Computed values

When the gas-phase dissociative ionization e⁻ + Si(NH2)(OMe)2 → Si(OMe)2⁺ + NH2 + 2 e⁻ is calculated with ωB97M-V//ωB97X-D3(BJ) (remark: not checked against measurements), the 0 K thermochemical threshold energy is 10.89 eV.
When the gas-phase dissociative electron attachment e⁻ + RuEt(CO)2 → Ru(CO)2 + C2H5⁻ is calculated with r2SCAN-D4//ωB97X-D3(BJ) (remark: not checked against measurements), the 0 K thermochemical threshold energy is 2.89 eV.
When the gas-phase ion-pair formation e⁻ + GaMe(OH) → Ga(OH)⁺ + CH3⁻ + e⁻ is calculated with ωB97M-V//ωB97X-D3(BJ) (remark: not checked against measurements), the 0 K thermochemical threshold energy is 10.43 eV.
We ran B2GP-PLYP-D3(BJ)//ωB97X-D3(BJ) on the I⁻ + PI₂⁺ ion-pair channel of gas-phase PI₃ under electron impact (remark: not checked against measurements) and found that its 0 K thermochemical threshold energy is 7.00 eV.
We ran ωB97M-V//ωB97X-D3(BJ) on the gas-phase dissociative electron attachment e⁻ + Mo(MeCp)(CO)2 → Mo(CO)2⁻ + MeCp (remark: not checked against measurements) and found that its 0 K thermochemical threshold energy is 3.36 eV.
When the gas-phase dissociative electron attachment e⁻ + BH(NEt2) → BH⁻ + NEt2 is calculated with B2GP-PLYP-D3(BJ)//ωB97X-D3(BJ) (remark: not checked against measurements), the 0 K thermochemical threshold energy is 4.55 eV.
When dissociative electron attachment to gas-phase Hf(NCO)₄ forming NCO⁻ and Hf(NCO)₃ is calculated with B2GP-PLYP-D3(BJ)//ωB97X-D3(BJ) (remark: not checked against measurements), the 0 K thermochemical threshold energy is 2.13 eV.
We ran ωB97M-V//ωB97X-D3(BJ) on the gas-phase dissociative electron attachment e⁻ + InMe2(CF3) → InMe(CF3)⁻ + CH3 (remark: not checked against measurements) and found that its 0 K thermochemical threshold energy is 0.67 eV.